[r²SCAN + spin-orbit coupling] Sr2AgAuO4 [#12]: valence-band spin splitting Δv = 0.00 meV, spin-splitting parameter α of the valence band = 0.00 eV Å, magnitude of the conduction-band spin splitting = 0.00 meV, conduction-band spin-splitting coefficient α = 0.00 eV Å